glassy InGaZnO<sub>4</sub>, Zn atom (bonded to 5 O; 3.53 Å from the defect) at an O vacancy with one H 3.4 Å away (charge -1; as H on metal; the missing O was bonded to 3 In and 1 Ga; the metals nearest to the vacant site are Ga at 1.5 Å, Zn at 1.9 Å, Ga at 2.2 Å, Zn at 3.2 Å and Ga at 3.3 Å) / r²SCAN (remark: not checked against measurements; a learned potential made the glass; metals trap two of the electrons, and in HSE06 such forms are almost never as stable as charge +1; without the cell's charged background, about 0.2 eV higher per unit of positive charge; with the core hole its sign may differ) / initial-state ΔBE(Zn 1s) vs. the Zn mean in the defect-free film: -0.06 eV / initial-state contribution to the Zn 1s binding energy shift, referenced to the same atom with no defect present: 0.02 eV
amorphous 2:1:3 indium-gallium-zinc oxide, Zn atom (bonded to 4 O; 3.13 Å from the defect) at an O vacancy holding one H (charge -1; as H on metal; the missing O was bonded to 1 In and 3 Zn; nearest metals In at 1.6 Å, Zn at 2.0 Å, Zn at 2.0 Å, Zn at 2.2 Å and Zn at 3.1 Å) / r²SCAN (remark: not checked against measurements; a learned potential made the glass; it may ionize in a larger cell; metals trap two of the electrons, and in HSE06 such forms are almost never as stable as charge +1; without the cell's charged background, about 0.2 eV higher per unit of positive charge; with the core hole its sign may differ) / initial-state ΔBE(Zn 1s) vs. the Zn mean in the defect-free film: -0.10 eV / initial-state contribution to the Zn 1s binding energy shift, referenced to the same atom with no defect present: 0.22 eV
amorphous 3:2:1 indium-gallium-zinc oxide, Zn atom (neighbours O at 1.92, 1.95, 2.03, 2.05 and 2.37 Å; nearest metal Ga at 2.88 Å), defect-free, quenched sample 8 / r²SCAN (remark: not checked against measurements; a learned potential made the glass) / initial-state ΔBE(Zn 1s) vs. the Zn mean in the defect-free film: -0.16 eV
amorphous Ga-Zn mixed oxide with a molar Ga-to-Zn ratio of 1:2, Zn atom (bonded to 4 O; to 5 O without the defect; 2.71 Å from the defect) at interstitial H (charge +1; as a hydroxyl; nearest metals Ga at 2.3 Å, Zn at 2.4 Å, Ga at 2.4 Å, Ga at 2.6 Å and Zn at 2.7 Å) / r²SCAN (remark: not checked against measurements; a learned potential made the glass; without the cell's charged background, about 0.2 eV higher per unit of positive charge; with the core hole its sign may differ) / initial-state ΔBE(Zn 1s) vs. the Zn mean in the defect-free film: -0.09 eV / initial-state contribution to the Zn 1s binding energy shift, referenced to the same atom with no defect present: 0.39 eV
amorphous 4:2:3 indium-gallium-zinc oxide, Zn atom (bonded to 4 O; 3.40 Å from the defect) at an O vacancy holding two H (charge 0; as two H on metals; the missing O was bonded to 1 In, 1 Ga and 2 Zn; nearest metals Ga at 1.6 Å, Zn at 1.9 Å, In at 2.5 Å, Zn at 2.7 Å and Zn at 3.4 Å) / r²SCAN (remark: not checked against measurements; a learned potential made the glass; with the core hole its sign may differ) / initial-state ΔBE(Zn 1s) vs. the Zn mean in the defect-free film: -0.25 eV / initial-state contribution to the Zn 1s binding energy shift, referenced to the same atom with no defect present: -0.01 eV
amorphous 1:2:1 indium-gallium-zinc oxide, Zn atom (with a share of the trapped electrons; neighbours O at 2.02, 2.06 and 2.14 Å; nearest metal In at 2.59 Å; 3.03 Å from the defect) at an O vacancy holding one H (charge -1; as H on metal; the missing O was bonded to 1 In, 1 Ga and 1 Zn; nearest metals Ga at 1.8 Å, Zn at 2.1 Å, In at 2.6 Å, Zn at 3.0 Å and Ga at 3.2 Å) / r²SCAN (remark: not checked against measurements; a learned potential made the glass; it may ionize in a larger cell; metals trap two of the electrons, and in HSE06 such forms are almost never as stable as charge +1; without the cell's charged background, about 0.2 eV higher per unit of positive charge; with the core hole its sign may differ) / initial-state ΔBE(Zn 1s) vs. the Zn mean in the defect-free film: 0.45 eV / initial-state contribution to the Zn 1s binding energy shift, referenced to the same atom with no defect present: -0.27 eV
amorphous 3:1:1 indium-gallium-zinc oxide, Zn atom (bonded to 4 O; 2.20 Å from the defect) at an O vacancy holding one H (charge -1; as H on metal; the missing O was bonded to 3 In and 1 Zn; nearest metals In at 2.0 Å, Zn at 2.2 Å, In at 2.3 Å, In at 2.3 Å and Ga at 3.0 Å) / r²SCAN (remark: not checked against measurements; a learned potential made the glass; it may ionize in a larger cell; metals trap two of the electrons, and in HSE06 such forms are almost never as stable as charge +1; includes a lasting rearrangement of the glass; without the cell's charged background, about 0.2 eV higher per unit of positive charge; with the core hole its sign may differ) / initial-state ΔBE(Zn 1s) vs. the Zn mean in the defect-free film: -0.03 eV / initial-state contribution to the Zn 1s binding energy shift, referenced to the same atom with no defect present: 0.15 eV
amorphous 1:1:4 indium-gallium-zinc oxide, Zn atom (bonded to 4 O; 3.24 Å from the defect) at an O vacancy holding two H (charge +2; as one H on metal and a hydroxyl; the missing O was bonded to 2 In and 2 Zn; nearest metals In at 1.9 Å, Zn at 2.1 Å, Zn at 2.2 Å, Ga at 3.1 Å and In at 3.2 Å) / r²SCAN (remark: not checked against measurements; a learned potential made the glass; without the cell's charged background, about 0.2 eV higher per unit of positive charge; with the core hole its sign may differ) / initial-state ΔBE(Zn 1s) vs. the Zn mean in the defect-free film: 0.59 eV / initial-state contribution to the Zn 1s binding energy shift, referenced to the same atom with no defect present: 0.26 eV
amorphous Ga-Zn mixed oxide with a molar Ga-to-Zn ratio of 1:5, Zn atom (bonded to 4 O; 3.19 Å from the defect) at an O vacancy (charge +2; the missing O was bonded to 5 Zn; nearest metals Zn at 2.3 Å, Zn at 2.3 Å, Zn at 2.4 Å, Zn at 2.6 Å and Zn at 2.7 Å) / r²SCAN (remark: not checked against measurements; a learned potential made the glass; includes a lasting rearrangement of the glass; without the cell's charged background, about 0.2 eV higher per unit of positive charge; with the core hole its sign may differ) / initial-state ΔBE(Zn 1s) vs. the Zn mean in the defect-free film: -0.26 eV / initial-state contribution to the Zn 1s binding energy shift, referenced to the same atom with no defect present: 0.19 eV
amorphous Ga-Zn mixed oxide with a molar Ga-to-Zn ratio of 1:1, Zn atom (bonded to 4 O; 3.99 Å from the defect) at interstitial H (charge -1; as H on metal; nearest metals Zn at 1.6 Å, Ga at 2.1 Å, Ga at 2.4 Å, Zn at 3.0 Å and Zn at 3.1 Å) / r²SCAN (remark: not checked against measurements; a learned potential made the glass; usually not the lowest form at this charge; without the cell's charged background, about 0.2 eV higher per unit of positive charge; with the core hole its sign may differ) / initial-state ΔBE(Zn 1s) vs. the Zn mean in the defect-free film: 0.01 eV / initial-state contribution to the Zn 1s binding energy shift, referenced to the same atom with no defect present: 0.03 eV
amorphous In-Zn mixed oxide with a molar In-to-Zn ratio of 1:5, Zn atom (bonded to 4 O; 3.31 Å from the defect) at an O vacancy holding one H (charge -1; as H on metal; the missing O was bonded to 1 In and 3 Zn; nearest metals Zn at 1.7 Å, Zn at 1.9 Å, In at 2.1 Å, Zn at 2.6 Å and Zn at 2.9 Å) / r²SCAN (remark: not checked against measurements; a learned potential made the glass; it may ionize in a larger cell; metals trap two of the electrons, and in HSE06 such forms are almost never as stable as charge +1; without the cell's charged background, about 0.2 eV higher per unit of positive charge; with the core hole its sign may differ) / initial-state ΔBE(Zn 1s) vs. the Zn mean in the defect-free film: -0.05 eV / initial-state contribution to the Zn 1s binding energy shift, referenced to the same atom with no defect present: 0.24 eV
amorphous Ga-Zn mixed oxide with a molar Ga-to-Zn ratio of 5:1, Zn atom (bonded to 4 O; 3.45 Å from the defect) at an O vacancy (charge 0; the missing O was bonded to 2 Ga and 1 Zn; nearest metals Ga at 1.3 Å, Zn at 1.8 Å, Ga at 2.4 Å, Ga at 2.9 Å and Zn at 3.5 Å) / r²SCAN (remark: not checked against measurements; a learned potential made the glass; with the core hole its sign may differ) / initial-state ΔBE(Zn 1s) vs. the Zn mean in the defect-free film: -0.17 eV / initial-state contribution to the Zn 1s binding energy shift, referenced to the same atom with no defect present: 0.30 eV
amorphous 1:4:1 indium-gallium-zinc oxide, Zn atom (bonded to 4 O and 1 H; to 5 O without the defect; 1.76 Å from the defect) at an O vacancy holding one H (charge +1; as H on metal; the missing O was bonded to 1 In, 2 Ga and 1 Zn; nearest metals Ga at 1.8 Å, Zn at 2.1 Å, Ga at 2.3 Å, In at 2.4 Å and Ga at 3.5 Å) / r²SCAN (remark: not checked against measurements; a learned potential made the glass; without the cell's charged background, about 0.2 eV higher per unit of positive charge; with the core hole its sign may differ) / initial-state ΔBE(Zn 1s) vs. the Zn mean in the defect-free film: 0.27 eV / initial-state contribution to the Zn 1s binding energy shift, referenced to the same atom with no defect present: 0.60 eV
amorphous In-Zn mixed oxide with a molar In-to-Zn ratio of 1:2, Zn atom (neighbours O at 1.87, 1.88 and 1.93 Å; nearest metal Zn at 2.88 Å; 2.32 Å from the defect) at an O vacancy (charge +2; the missing O was bonded to 4 Zn; nearest metals Zn at 2.0 Å, Zn at 2.1 Å, Zn at 2.3 Å, Zn at 2.5 Å and Zn at 3.5 Å) / r²SCAN (remark: not checked against measurements; a learned potential made the glass; includes a lasting rearrangement of the glass; without the cell's charged background, about 0.2 eV higher per unit of positive charge; with the core hole its sign may differ) / initial-state ΔBE(Zn 1s) vs. the Zn mean in the defect-free film: 1.07 eV / initial-state contribution to the Zn 1s binding energy shift, referenced to the same atom with no defect present: 1.16 eV
amorphous 2:3:1 indium-gallium-zinc oxide, Zn atom (with a share of the trapped electrons; neighbours O at 1.92, 1.93 and 1.98 Å; nearest metal Ga at 2.32 Å; 4.32 Å from the defect) at interstitial H (charge -1; as a hydroxyl; nearest metals In at 2.6 Å, Ga at 2.8 Å, In at 2.9 Å, Ga at 3.0 Å and In at 3.1 Å) / r²SCAN (remark: not checked against measurements; a learned potential made the glass; metals trap two of the electrons, and in HSE06 such forms are almost never as stable as charge +1; includes a lasting rearrangement of the glass; without the cell's charged background, about 0.2 eV higher per unit of positive charge; with the core hole its sign may differ) / initial-state ΔBE(Zn 1s) vs. the Zn mean in the defect-free film: -0.05 eV / initial-state contribution to the Zn 1s binding energy shift, referenced to the same atom with no defect present: -0.24 eV
amorphous 1:3:2 indium-gallium-zinc oxide, Zn atom (bonded to 5 O; 2.82 Å from the defect) at an O vacancy holding one H (charge -1; as H on metal; the missing O was bonded to 2 Ga and 1 Zn; nearest metals Ga at 1.5 Å, Ga at 1.6 Å, Zn at 2.0 Å, Ga at 3.5 Å and Zn at 3.5 Å) / r²SCAN (remark: not checked against measurements; a learned potential made the glass; metals trap two of the electrons, and in HSE06 such forms are almost never as stable as charge +1; without the cell's charged background, about 0.2 eV higher per unit of positive charge; with the core hole its sign may differ) / initial-state ΔBE(Zn 1s) vs. the Zn mean in the defect-free film: 0.04 eV / initial-state contribution to the Zn 1s binding energy shift, referenced to the same atom with no defect present: -0.03 eV
amorphous In-Zn oxide (In:Zn = 1:3), Zn atom (bonded to 3 O; to 4 O without the defect; 1.77 Å from the defect) at an O vacancy (charge 0; the missing O was bonded to 4 Zn; nearest metals Zn at 1.6 Å, Zn at 1.8 Å, Zn at 1.9 Å, Zn at 2.1 Å and Zn at 3.5 Å) / r²SCAN (remark: not checked against measurements; a learned potential made the glass; with the core hole its sign may differ) / initial-state ΔBE(Zn 1s) vs. the Zn mean in the defect-free film: 0.77 eV / initial-state contribution to the Zn 1s binding energy shift, referenced to the same atom with no defect present: 0.97 eV
amorphous 5:1:6 indium-gallium-zinc oxide, Zn atom (bonded to 4 O; 2.83 Å from the defect) at an O vacancy holding two H (charge 0; as one H on metal and a hydroxyl; the missing O was bonded to 2 In and 1 Ga; nearest metals Ga at 1.9 Å, In at 2.3 Å, In at 2.5 Å, Zn at 3.2 Å and Zn at 3.8 Å) / r²SCAN (remark: not checked against measurements; a learned potential made the glass; it may ionize in a larger cell; with the core hole its sign may differ) / initial-state ΔBE(Zn 1s) vs. the Zn mean in the defect-free film: 0.27 eV / initial-state contribution to the Zn 1s binding energy shift, referenced to the same atom with no defect present: 0.05 eV
amorphous In-Zn mixed oxide with a molar In-to-Zn ratio of 5:1, Zn atom (bonded to 3 O; to 4 O without the defect; 1.59 Å from the defect) (the higher in shift of 2 such) at an O vacancy (charge 0; the missing O was bonded to 1 In and 2 Zn; nearest metals Zn at 1.6 Å, Zn at 1.6 Å, In at 1.8 Å, In at 3.1 Å and In at 3.6 Å) / r²SCAN (remark: not checked against measurements; a learned potential made the glass; with the core hole its sign may differ) / initial-state ΔBE(Zn 1s) vs. the Zn mean in the defect-free film: 1.15 eV / initial-state contribution to the Zn 1s binding energy shift, referenced to the same atom with no defect present: 1.11 eV
amorphous In-Zn mixed oxide with a molar In-to-Zn ratio of 1:1, Zn atom (bonded to 4 O; 3.69 Å from the defect) at interstitial H (charge -1; as H on metal; nearest metals Zn at 1.7 Å, Zn at 1.8 Å, Zn at 2.8 Å, Zn at 3.1 Å and In at 3.5 Å) / r²SCAN (remark: not checked against measurements; a learned potential made the glass; usually not the lowest form at this charge; without the cell's charged background, about 0.2 eV higher per unit of positive charge; with the core hole its sign may differ) / initial-state ΔBE(Zn 1s) vs. the Zn mean in the defect-free film: 0.00 eV / initial-state contribution to the Zn 1s binding energy shift, referenced to the same atom with no defect present: 0.02 eV
amorphous Ga-Zn mixed oxide with a molar Ga-to-Zn ratio of 2:1, Zn atom (neighbours O at 1.89, 1.91, 1.92 and 2.05 Å; nearest metal Ga at 2.78 Å), defect-free, quenched sample 5 / r²SCAN (remark: not checked against measurements; a learned potential made the glass) / initial-state ΔBE(Zn 1s) vs. the Zn mean in the defect-free film: -0.17 eV
amorphous 1:1:2 indium-gallium-zinc oxide, Zn atom (bonded to 4 O; 3.21 Å from the defect) at an O vacancy holding two H (charge 0; as two H on metals; the missing O was bonded to 2 In and 2 Zn; nearest metals Zn at 1.8 Å, In at 2.2 Å, In at 2.4 Å, Zn at 2.6 Å and Ga at 3.3 Å) / r²SCAN (remark: not checked against measurements; a learned potential made the glass; with the core hole its sign may differ) / initial-state ΔBE(Zn 1s) vs. the Zn mean in the defect-free film: -0.14 eV / initial-state contribution to the Zn 1s binding energy shift, referenced to the same atom with no defect present: -0.07 eV
amorphous 1:3:6 indium-gallium-zinc oxide, Zn atom (bonded to 4 O; to 5 O without the defect; 2.47 Å from the defect) at an O vacancy holding one H (charge +1; as H on metal; the missing O was bonded to 3 In and 1 Zn; nearest metals In at 2.2 Å, In at 2.5 Å, Zn at 2.5 Å, In at 2.5 Å and In at 3.0 Å) / r²SCAN (remark: not checked against measurements; a learned potential made the glass; without the cell's charged background, about 0.2 eV higher per unit of positive charge; with the core hole its sign may differ) / initial-state ΔBE(Zn 1s) vs. the Zn mean in the defect-free film: 0.48 eV / initial-state contribution to the Zn 1s binding energy shift, referenced to the same atom with no defect present: 0.28 eV